Relaxed structures from a DFT study of Er on Al's site in InAl3P4 (P-43m)

They can include metastable forms and reference structures, such as a clean host or a free molecule. Learned potentials proposed many of the starting structures, and made any amorphous part.

A periodic cell (Al17ErIn6P24, charge +3, net moment 1 μB), relaxed in DD-RSH-CAM with forces of up to 0.11 eV/Å left:
48
Lattice="-5.5794 -5.5794 5.5794 -5.5794 5.5794 5.5794 -5.5794 0 -11.1589" pbc="T T T"
P -9.72 -1.557 -7.011
P -7.366 1.093 -6.633
In -5.402 -0.054 -5.553
Al -8.378 -2.709 -5.42
Al -8.524 2.736 -5.377
P -6.876 -1.482 -4.119
P -12.596 4.097 -4.062
P -9.804 1.378 -3.978
P -9.712 -3.531 -3.501
Al -8.24 -0.032 -2.864
Al -2.765 -0.011 -2.84
Al -11.187 2.78 -2.682
Er -12.052 -2.484 -2.479
P -9.466 -1.817 -1.8
P -15.188 -1.486 -1.466
P -4.049 -1.475 -1.501
P -6.985 1.425 -1.498
P -9.626 4.112 -1.508
P -12.679 1.456 -1.371
In -5.515 -0.025 -0.058
Al -8.289 2.778 -0.061
Al -8.224 -2.874 -0.019
In -11.164 -0.026 -0.004
P -9.642 -4.08 1.436
P -12.666 -1.432 1.438
P -7.01 -1.426 1.401
P -9.623 1.4 1.353
P -7.002 4.119 1.424
P -4.082 1.439 1.459
Al -11.171 -2.797 2.73
Al -8.322 -0.009 2.747
Al -5.561 2.794 2.735
Al -5.627 -2.762 2.755
Al -2.869 -0.091 2.799
Al -11.056 2.724 2.772
Al -13.93 0.124 2.869
P -9.694 -1.476 4.014
P -7.025 -4.109 4.104
P -12.455 1.408 4.144
P -7.013 1.493 4.062
In -5.737 5.404 5.425
Al -8.461 -2.832 5.481
In -5.503 0.066 5.474
In -11.063 -0.077 5.571
Al -8.332 2.79 5.553
P -7.401 -1.069 6.661
P -9.76 1.549 6.989
Al -8.499 0.191 8.366

A periodic cell (Al17ErIn6P24, charge +1, atomic moments summing to 0.6 μB), relaxed in HSE06:
48
Lattice="-5.5794 -5.5794 5.5794 -5.5794 5.5794 5.5794 -5.5794 0 -11.1589" pbc="T T T"
P -9.705 -1.517 -7.019
P -7.127 1.361 -6.979
Al -8.291 -2.818 -5.602
In -5.556 -0.027 -5.581
In -11.084 0.051 -5.634
Al -8.383 2.76 -5.565
P -9.543 -4.261 -4.225
P -7.008 -1.476 -4.118
P -9.693 1.446 -4.093
P -12.606 4.117 -4.113
Er -11.205 -2.675 -2.939
Al -8.289 0.022 -2.781
Al -2.786 -0.023 -2.79
Al -11.14 2.792 -2.793
P -7.029 -4.143 -1.457
P -4.116 -1.468 -1.453
P -12.566 1.434 -1.486
P -6.984 1.48 -1.455
P -9.682 4.115 -1.468
P -9.544 -1.378 -1.367
Al -8.311 -2.804 0.036
In -11.133 -0.001 0.014
In -5.581 -0.023 -0.007
Al -8.358 2.784 -0.017
P -9.67 -4.153 1.44
P -12.569 -1.508 1.425
P -7.015 -1.446 1.485
P -4.124 1.426 1.462
P -9.694 1.475 1.454
P -7.034 4.101 1.462
Al -11.125 -2.822 2.749
Al -5.619 -2.79 2.818
Al -13.874 -0.068 2.781
Al -2.818 -0.052 2.803
Al -8.374 0.004 2.77
Al -11.147 2.774 2.805
Al -5.568 2.777 2.768
P -7.044 -4.152 4.136
P -9.738 -1.433 4.074
P -7.069 1.477 4.115
P -4.116 4.091 4.107
Al -8.469 -2.839 5.498
In -11.166 -0.016 5.578
Al -8.377 2.803 5.608
In -5.577 5.537 5.563
P -7.341 -1.188 6.762
P -9.769 1.497 7.024
Al -8.469 0.091 8.399

A periodic cell (Al17ErIn6P24), relaxed in HSE06:
48
Lattice="-5.5794 -5.5794 5.5794 -5.5794 5.5794 5.5794 -5.5794 0 -11.1589" pbc="T T T"
P -9.737 -1.5 -6.997
P -7.195 1.312 -6.919
Al -8.316 -2.806 -5.602
In -5.565 -0.037 -5.564
Al -8.427 2.772 -5.55
P -9.561 -4.259 -4.232
P -7.025 -1.466 -4.106
P -9.73 1.442 -4.094
Er -11.168 -2.764 -2.781
Al -5.578 -2.79 -2.768
Al -2.792 -0.013 -2.79
Al -8.297 0.058 -2.783
Al -11.162 2.795 -2.789
P -12.595 1.446 -1.483
P -6.981 1.499 -1.451
P -9.694 4.122 -1.466
P -7.025 -4.14 -1.448
P -4.128 -1.452 -1.446
P -9.519 -1.325 -1.33
Al -8.302 -2.789 0.047
In -11.153 0.032 0.016
In -5.588 -0.008 0
Al -8.363 2.796 -0.007
P -9.682 -4.141 1.438
P -12.582 -1.493 1.417
P -7.031 4.131 1.445
P -1.466 -1.456 1.464
P -7.016 -1.435 1.499
P -4.136 1.44 1.451
P -9.704 1.483 1.463
Al -11.128 -2.792 2.752
Al -5.614 -2.793 2.827
Al -13.884 -0.054 2.781
Al -2.86 -0.059 2.797
Al -8.369 0.027 2.79
Al -5.584 2.79 2.768
P -7.061 -4.141 4.14
P -9.723 -1.438 4.079
P -7.037 1.485 4.117
P -4.132 4.109 4.106
Al -8.439 -2.789 5.534
In -11.148 -0.008 5.577
In -5.586 0.029 5.556
Al -8.377 2.795 5.588
In -5.597 5.542 5.556
P -7.218 -1.323 6.904
P -9.758 1.498 7.034
Al -8.441 0.055 8.362

A periodic cell (Al17ErIn6P24, charge -1, atomic moments summing to 0.2 μB), relaxed in HSE06:
48
Lattice="-5.5794 -5.5794 5.5794 -5.5794 5.5794 5.5794 -5.5794 0 -11.1589" pbc="T T T"
P -9.738 -1.507 -6.999
P -7.213 1.305 -6.907
Al -8.311 -2.804 -5.598
In -5.562 -0.033 -5.569
Al -8.433 2.776 -5.556
P -9.536 -4.252 -4.226
P -7.019 -1.466 -4.106
P -9.728 1.445 -4.093
Er -11.188 -2.775 -2.785
Al -5.574 -2.79 -2.77
Al -8.301 0.049 -2.785
Al -2.791 -0.008 -2.791
Al -11.164 2.789 -2.792
P -7.022 -4.136 -1.45
P -12.593 1.446 -1.481
P -6.99 1.5 -1.458
P -9.691 4.121 -1.474
P -4.122 -1.452 -1.448
P -9.506 -1.338 -1.336
Al -8.295 -2.787 0.047
In -11.146 0.008 0.003
In -5.59 -0.005 -0.005
Al -8.363 2.8 -0.01
P -9.681 -4.133 1.442
P -12.585 -1.504 1.416
P -7.036 4.13 1.449
P -1.468 -1.453 1.468
P -7.014 -1.431 1.501
P -4.139 1.442 1.452
P -9.704 1.481 1.457
Al -11.131 -2.787 2.759
Al -5.613 -2.794 2.822
Al -13.874 -0.058 2.779
Al -2.862 -0.056 2.8
Al -8.372 0.029 2.788
Al -5.587 2.788 2.773
P -7.06 -4.137 4.139
P -9.724 -1.436 4.079
P -7.039 1.479 4.117
P -4.14 4.118 4.107
Al -8.44 -2.794 5.535
In -11.15 -0.007 5.578
In -5.586 0.021 5.566
Al -8.373 2.793 5.591
In -5.587 5.564 5.577
P -7.239 -1.316 6.897
P -9.756 1.501 7.034
Al -8.438 0.061 8.363

A periodic cell (Al17ErIn6P24, charge +2), relaxed in HSE06 with forces of up to 0.15 eV/Å left:
48
Lattice="-5.5794 -5.5794 5.5794 -5.5794 5.5794 5.5794 -5.5794 0 -11.1589" pbc="T T T"
P -7.063 -1.49 -9.629
P -9.755 -1.564 -6.981
P -7.346 1.176 -6.778
In -5.452 -0.002 -5.636
Al -8.362 -2.71 -5.434
Al -8.537 2.698 -5.444
P -6.849 -1.457 -4.165
P -9.812 1.374 -4.01
P -9.633 -3.477 -3.448
Al -8.194 0.02 -2.911
Al -2.799 -0.009 -2.853
Al -11.191 2.767 -2.705
Er -11.819 -2.362 -2.322
P -9.298 -1.74 -1.731
P -15.242 -1.474 -1.463
P -4.069 -1.47 -1.491
P -6.975 1.46 -1.513
P -9.638 4.127 -1.533
P -12.679 1.426 -1.395
In -5.552 -0.024 -0.061
Al -8.301 2.8 -0.075
Al -8.164 -2.896 0.023
In -11.13 0.006 0.006
P -9.664 -4.089 1.401
P -12.672 -1.442 1.38
P -6.995 -1.429 1.442
P -9.611 1.421 1.365
P -4.14 1.416 1.445
P -7.016 4.121 1.425
Al -11.168 -2.77 2.699
Al -5.59 2.774 2.744
Al -5.626 -2.787 2.793
Al -2.924 -0.091 2.818
Al -8.328 -0.007 2.769
Al -11.063 2.745 2.765
Al -13.907 0.126 2.851
P -9.708 -1.487 4.008
P -7.08 -4.116 4.106
P -12.427 1.391 4.143
P -7.021 1.478 4.094
In -5.829 5.352 5.386
Al -8.491 -2.817 5.512
In -5.586 0.006 5.53
In -11.049 -0.094 5.582
Al -8.366 2.769 5.565
P -7.34 -1.251 6.787
P -9.782 1.529 7.009
Al -8.489 0.123 8.312

A periodic cell (Al17ErIn6P24, charge +4), relaxed in HSE06:
48
Lattice="-5.5794 -5.5794 5.5794 -5.5794 5.5794 5.5794 -5.5794 0 -11.1589" pbc="T T T"
P -7.405 1.054 -6.674
Al -8.504 -2.471 -5.477
In -5.486 -0.053 -5.54
Al -8.631 2.534 -5.286
P -12.375 -1.436 -4.24
P -6.938 -1.486 -4.066
P -12.591 4.083 -4.093
P -9.916 1.303 -3.895
P -10.461 -2.593 -3.525
Al -2.737 -0.07 -2.851
Al -8.199 0.072 -2.818
Al -11.275 2.751 -2.655
P -9.605 -1.467 -1.684
Er -12.27 -2.144 -1.619
P -15.118 -1.551 -1.466
P -4.071 -1.486 -1.505
P -6.918 1.504 -1.49
P -9.698 4.046 -1.452
P -12.787 1.496 -1.27
Al -8.32 -2.894 -0.125
In -5.508 -0.019 -0.072
In -11.059 0.182 0.012
Al -8.257 2.771 -0.013
P -12.477 -1.615 1.288
P -6.998 -1.512 1.299
P -9.593 -4.164 1.39
P -4.053 1.431 1.391
P -6.941 4.123 1.407
P -9.551 1.431 1.453
Al -5.595 -2.87 2.659
Al -8.242 -0.082 2.73
Al -2.861 -0.071 2.74
Al -5.502 2.76 2.683
Al -10.977 -2.853 2.758
Al -11.062 2.723 2.764
Al -13.595 -0.432 2.981
P -4.223 -1.513 4.004
P -12.563 1.363 4.001
P -7 1.506 4.007
P -6.973 -4.175 4.064
P -9.556 -1.496 4.093
In -5.514 0.115 5.386
In -5.722 5.311 5.358
In -11.071 -0.081 5.494
Al -8.318 2.778 5.507
Al -8.266 -2.867 5.552
P -9.662 1.428 6.922
Al -8.367 0.128 8.337

A periodic cell (Al17ErIn6P24, charge -2), relaxed in HSE06:
48
Lattice="-5.5794 -5.5794 5.5794 -5.5794 5.5794 5.5794 -5.5794 0 -11.1589" pbc="T T T"
P -9.736 -1.509 -6.996
P -7.226 1.291 -6.881
Al -8.307 -2.805 -5.592
In -5.546 -0.044 -5.568
Al -8.444 2.779 -5.558
In -11.156 -5.55 -5.548
P -9.524 -4.222 -4.188
P -7.011 -1.467 -4.107
P -9.729 1.444 -4.086
Er -11.26 -2.779 -2.794
Al -5.566 -2.786 -2.773
Al -8.298 0.031 -2.784
Al -2.79 -0.009 -2.797
Al -11.175 2.784 -2.798
P -12.592 1.445 -1.475
P -6.993 1.498 -1.461
P -9.689 4.119 -1.488
P -7.011 -4.134 -1.448
P -4.113 -1.456 -1.449
P -9.507 -1.38 -1.368
Al -8.283 -2.778 0.048
In -11.14 -0.035 -0.024
In -5.59 -0.008 -0.01
Al -8.363 2.81 -0.014
P -9.676 -4.126 1.442
P -12.59 -1.513 1.412
P -9.711 1.473 1.438
P -7.036 4.128 1.448
P -7.01 -1.426 1.506
P -1.466 -1.446 1.466
P -4.138 1.444 1.452
Al -11.134 -2.78 2.761
Al -5.614 -2.797 2.826
Al -13.857 -0.062 2.783
Al -8.381 0.031 2.778
Al -2.857 -0.048 2.799
Al -5.584 2.784 2.779
P -7.059 -4.14 4.139
P -9.722 -1.441 4.078
P -7.047 1.477 4.111
P -4.147 4.134 4.115
Al -8.43 -2.806 5.54
In -11.144 -0.012 5.577
In -5.581 0.036 5.564
Al -8.364 2.783 5.598
P -7.255 -1.288 6.881
P -9.763 1.508 7.035
Al -8.438 0.079 8.368

A periodic cell (Al17ErIn6P24, charge +3, atomic moments summing to 0.6 μB), relaxed in HSE06:
48
Lattice="-5.5794 -5.5794 5.5794 -5.5794 5.5794 5.5794 -5.5794 0 -11.1589" pbc="T T T"
P -9.721 -1.547 -7.007
P -7.342 1.114 -6.656
In -5.407 -0.051 -5.55
Al -8.378 -2.703 -5.419
Al -8.514 2.737 -5.386
P -6.875 -1.477 -4.12
P -12.598 4.096 -4.064
P -9.798 1.379 -3.989
P -9.708 -3.518 -3.49
Al -8.243 -0.033 -2.862
Al -2.769 -0.01 -2.843
Al -11.18 2.781 -2.688
Er -12.02 -2.492 -2.49
P -9.476 -1.817 -1.8
P -15.191 -1.487 -1.465
P -4.052 -1.471 -1.497
P -6.987 1.424 -1.496
P -9.633 4.117 -1.502
P -12.677 1.462 -1.373
In -5.521 -0.028 -0.059
Al -8.292 2.779 -0.06
Al -8.228 -2.874 -0.02
In -11.184 -0.01 0.011
P -9.647 -4.08 1.434
P -12.667 -1.431 1.444
P -7.006 -1.43 1.402
P -9.624 1.398 1.355
P -7.001 4.117 1.426
P -4.088 1.431 1.452
Al -11.17 -2.797 2.735
Al -8.322 -0.013 2.747
Al -5.559 2.788 2.733
Al -5.62 -2.764 2.755
Al -2.868 -0.087 2.798
Al -11.056 2.727 2.773
Al -13.932 0.127 2.876
P -9.696 -1.472 4.024
P -7.024 -4.11 4.103
P -12.453 1.41 4.146
P -7.015 1.492 4.063
In -5.761 5.376 5.399
Al -8.461 -2.835 5.484
In -5.508 0.071 5.475
In -11.071 -0.076 5.574
Al -8.339 2.785 5.554
P -7.38 -1.086 6.675
P -9.757 1.535 6.991
Al -8.492 0.181 8.37

A periodic cell (Al17ErIn6P24, charge +1, atomic moments summing to 0.6 μB), relaxed in DD-RSH-CAM:
48
Lattice="-5.5794 -5.5794 5.5794 -5.5794 5.5794 5.5794 -5.5794 0 -11.1589" pbc="T T T"
P -9.69 -1.523 -7.027
P -7.114 1.357 -6.978
Al -8.287 -2.822 -5.596
In -11.076 0.043 -5.647
In -5.526 -0.017 -5.563
Al -8.378 2.754 -5.568
P -9.562 -4.237 -4.207
P -7 -1.469 -4.121
P -9.693 1.443 -4.097
P -12.603 4.107 -4.112
Er -11.216 -2.653 -2.923
Al -8.292 0.019 -2.787
Al -2.78 -0.03 -2.783
Al -11.143 2.782 -2.789
P -7.031 -4.139 -1.465
P -12.568 1.426 -1.479
P -7 1.487 -1.467
P -9.681 4.11 -1.47
P -4.116 -1.471 -1.45
P -9.538 -1.383 -1.365
Al -8.305 -2.806 0.037
In -11.121 0 0.03
In -5.605 -0.018 -0.029
Al -8.36 2.785 -0.013
P -12.579 -1.503 1.426
P -9.655 -4.141 1.458
P -7.017 -1.448 1.485
P -4.126 1.415 1.456
P -9.686 1.475 1.465
P -7.031 4.095 1.465
Al -11.135 -2.817 2.745
Al -5.615 -2.788 2.816
Al -13.886 -0.061 2.779
Al -2.808 -0.054 2.798
Al -8.373 -0.003 2.775
Al -11.145 2.779 2.803
Al -5.553 2.776 2.766
P -7.046 -4.145 4.13
P -9.742 -1.442 4.065
P -7.07 1.478 4.113
P -4.113 4.093 4.115
Al -8.479 -2.846 5.491
In -11.181 -0.018 5.56
Al -8.381 2.8 5.613
In -5.58 5.547 5.566
P -7.353 -1.186 6.75
P -9.774 1.491 7.023
Al -8.474 0.093 8.401

A periodic cell (Al17ErIn6P24, charge -1, atomic moments summing to 0.2 μB), relaxed in DD-RSH-CAM:
48
Lattice="-5.5794 -5.5794 5.5794 -5.5794 5.5794 5.5794 -5.5794 0 -11.1589" pbc="T T T"
P -9.732 -1.511 -7.002
P -7.202 1.303 -6.911
Al -8.307 -2.81 -5.601
Al -8.429 2.772 -5.564
In -11.161 5.569 -5.575
In -5.542 -0.023 -5.549
P -9.541 -4.236 -4.212
P -7.02 -1.466 -4.109
P -9.724 1.451 -4.092
Er -11.197 -2.775 -2.782
Al -5.574 -2.781 -2.771
Al -8.305 0.047 -2.79
Al -2.787 -0.008 -2.786
Al -11.17 2.784 -2.788
P -7.039 -4.122 -1.466
P -12.584 1.432 -1.471
P -7.003 1.511 -1.47
P -9.694 4.12 -1.476
P -4.12 -1.454 -1.447
P -9.509 -1.35 -1.35
Al -8.295 -2.778 0.047
In -11.117 0.003 0.027
In -5.614 -0.004 -0.027
Al -8.365 2.808 -0.01
P -12.589 -1.506 1.415
P -4.148 1.433 1.444
P -9.669 -4.121 1.455
P -1.47 -1.455 1.469
P -7.013 -1.433 1.505
P -9.692 1.491 1.47
P -7.037 4.127 1.452
Al -11.133 -2.78 2.759
Al -5.607 -2.798 2.819
Al -13.881 -0.058 2.774
Al -2.861 -0.054 2.798
Al -8.367 0.028 2.794
Al -5.583 2.784 2.773
P -7.058 -4.134 4.139
P -9.722 -1.438 4.079
P -7.035 1.477 4.122
P -4.139 4.118 4.104
Al -8.442 -2.798 5.539
In -11.181 -0.005 5.549
In -5.579 0.014 5.575
Al -8.375 2.788 5.595
P -7.238 -1.326 6.905
P -9.766 1.488 7.023
Al -8.437 0.062 8.361

A periodic cell (Al17ErIn6P24, charge +2), relaxed in DD-RSH-CAM:
48
Lattice="-5.5794 -5.5794 5.5794 -5.5794 5.5794 5.5794 -5.5794 0 -11.1589" pbc="T T T"
P -7.066 -1.482 -9.627
P -7.343 1.179 -6.789
In -5.454 0.002 -5.625
Al -8.535 2.701 -5.458
Al -8.364 -2.71 -5.448
P -6.859 -1.459 -4.169
P -9.809 1.385 -4.012
P -9.631 -3.488 -3.457
Al -8.203 0.017 -2.918
Al -2.791 -0.011 -2.844
Al -11.198 2.773 -2.708
Er -11.824 -2.36 -2.327
P -9.294 -1.764 -1.757
P -15.246 -1.474 -1.466
P -4.077 -1.471 -1.5
P -6.992 1.462 -1.523
P -9.647 4.13 -1.531
P -12.674 1.421 -1.399
In -5.573 -0.024 -0.078
Al -8.306 2.806 -0.079
Al -8.164 -2.902 0.014
In -11.122 0.006 0.024
P -9.658 -4.09 1.406
P -12.676 -1.449 1.383
P -7.006 -1.431 1.435
P -9.606 1.428 1.373
P -4.158 1.419 1.437
P -7.018 4.126 1.418
Al -11.171 -2.773 2.7
Al -5.607 2.774 2.747
Al -5.634 -2.783 2.791
Al -2.932 -0.083 2.81
Al -8.329 -0.01 2.772
Al -11.075 2.742 2.766
Al -13.903 0.122 2.862
P -9.708 -1.492 4.007
P -7.067 -4.121 4.114
P -7.021 1.465 4.103
P -4.178 -1.561 4.17
P -12.416 1.376 4.154
In -5.777 5.391 5.438
Al -8.49 -2.825 5.506
In -5.579 -0.002 5.548
In -11.017 -0.094 5.605
Al -8.36 2.782 5.554
P -7.345 -1.26 6.79
P -9.764 1.545 7.019
Al -8.486 0.119 8.314

A periodic cell (Al17ErIn6P24, charge +4), relaxed in DD-RSH-CAM:
48
Lattice="-5.5794 -5.5794 5.5794 -5.5794 5.5794 5.5794 -5.5794 0 -11.1589" pbc="T T T"
P -7.411 1.067 -6.694
In -5.497 -0.041 -5.555
Al -8.487 -2.473 -5.488
Al -8.624 2.541 -5.29
P -12.374 -1.44 -4.23
P -6.937 -1.482 -4.067
P -12.593 4.079 -4.09
P -9.896 1.321 -3.881
P -10.465 -2.6 -3.516
Al -2.732 -0.073 -2.845
Al -8.198 0.069 -2.812
Al -11.273 2.759 -2.65
P -9.608 -1.471 -1.688
Er -12.277 -2.14 -1.619
P -15.118 -1.548 -1.466
P -4.069 -1.491 -1.506
P -6.926 1.515 -1.497
P -9.695 4.046 -1.447
P -12.786 1.495 -1.282
Al -8.329 -2.897 -0.121
In -5.534 -0.025 -0.089
In -11.06 0.18 0.006
Al -8.26 2.771 -0.005
P -12.475 -1.616 1.292
P -7.006 -1.518 1.304
P -9.594 -4.173 1.394
P -4.062 1.424 1.384
P -6.941 4.12 1.411
P -9.55 1.424 1.455
Al -5.594 -2.873 2.66
Al -8.235 -0.08 2.739
Al -2.867 -0.073 2.732
Al -5.501 2.755 2.686
Al -10.97 -2.853 2.757
Al -11.057 2.723 2.758
Al -13.605 -0.427 2.972
P -4.217 -1.516 4.005
P -12.58 1.375 3.984
P -6.981 1.493 4.024
P -6.972 -4.173 4.068
P -9.552 -1.499 4.092
In -5.481 0.113 5.418
In -5.702 5.329 5.383
In -11.096 -0.083 5.469
Al -8.315 2.771 5.506
Al -8.266 -2.868 5.558
P -9.671 1.423 6.914
Al -8.373 0.129 8.332

A periodic cell (Al17ErIn6P24, charge -2), relaxed in DD-RSH-CAM with forces of up to 0.21 eV/Å left:
48
Lattice="-5.5794 -5.5794 5.5794 -5.5794 5.5794 5.5794 -5.5794 0 -11.1589" pbc="T T T"
P -7.047 -1.452 -9.688
P -9.727 -1.516 -6.995
P -7.217 1.294 -6.887
Al -8.304 -2.818 -5.59
In -5.531 -0.035 -5.556
Al -8.438 2.776 -5.561
P -9.546 -4.224 -4.191
P -7.013 -1.466 -4.11
P -9.724 1.448 -4.084
Er -11.262 -2.782 -2.79
Al -5.567 -2.775 -2.772
Al -8.299 0.03 -2.787
Al -2.789 -0.012 -2.796
Al -11.178 2.777 -2.793
P -7.028 -4.119 -1.462
P -12.581 1.431 -1.464
P -7.003 1.508 -1.47
P -9.69 4.12 -1.492
P -4.11 -1.457 -1.446
P -9.508 -1.39 -1.378
Al -8.282 -2.768 0.05
In -11.102 -0.027 0.008
In -5.61 -0.007 -0.029
Al -8.362 2.821 -0.015
P -12.589 -1.51 1.411
P -4.144 1.434 1.448
P -9.668 -4.116 1.45
P -7.007 -1.426 1.512
P -9.692 1.49 1.458
P -7.034 4.126 1.453
Al -11.134 -2.773 2.761
Al -5.605 -2.798 2.823
Al -13.865 -0.058 2.772
Al -8.374 0.03 2.787
Al -2.855 -0.048 2.8
Al -5.581 2.779 2.78
P -7.07 -4.127 4.126
P -9.722 -1.442 4.081
P -7.042 1.475 4.119
P -4.143 4.129 4.111
Al -8.434 -2.807 5.546
In -11.174 -0.008 5.549
In -5.601 -5.556 5.585
In -5.575 0.026 5.572
Al -8.366 2.778 5.603
P -7.253 -1.301 6.893
P -9.77 1.495 7.027
Al -8.435 0.079 8.369

A periodic cell (Al17ErIn6P24, charge +3, atomic moments summing to 0.6 μB), relaxed in DD-RSH-CAM:
48
Lattice="-5.5794 -5.5794 5.5794 -5.5794 5.5794 5.5794 -5.5794 0 -11.1589" pbc="T T T"
P -7.347 1.146 -6.697
In -5.449 -0.042 -5.577
Al -8.374 -2.699 -5.43
Al -8.509 2.743 -5.396
P -6.877 -1.48 -4.123
P -12.601 4.101 -4.056
P -9.795 1.39 -3.996
P -9.684 -3.52 -3.482
Al -8.247 -0.032 -2.876
Al -2.781 -0.013 -2.851
Al -5.591 2.776 -2.847
Al -11.18 2.781 -2.69
Er -11.994 -2.468 -2.504
P -9.459 -1.829 -1.809
P -15.198 -1.489 -1.466
P -4.06 -1.471 -1.496
P -7.011 1.434 -1.507
P -9.644 4.119 -1.495
P -12.659 1.456 -1.364
In -5.564 -0.032 -0.084
Al -8.295 2.79 -0.055
Al -8.23 -2.893 -0.017
In -11.166 -0.004 0.051
P -9.664 -4.091 1.424
P -12.67 -1.436 1.45
P -7.017 -1.442 1.402
P -9.609 1.411 1.376
P -4.112 1.419 1.434
P -6.998 4.122 1.425
Al -5.564 2.784 2.727
Al -5.632 -2.775 2.759
Al -2.882 -0.081 2.787
Al -8.315 -0.019 2.753
Al -11.062 2.729 2.781
Al -13.921 0.119 2.896
P -9.694 -1.479 4.019
P -7.035 -4.123 4.103
P -4.145 -1.553 4.137
P -7.015 1.49 4.066
P -12.434 1.394 4.165
In -5.74 5.393 5.424
Al -8.47 -2.848 5.479
In -5.495 0.072 5.471
In -11.025 -0.078 5.607
Al -8.333 2.795 5.553
P -7.391 -1.079 6.663
P -9.731 1.546 7.011
Al -8.482 0.179 8.391
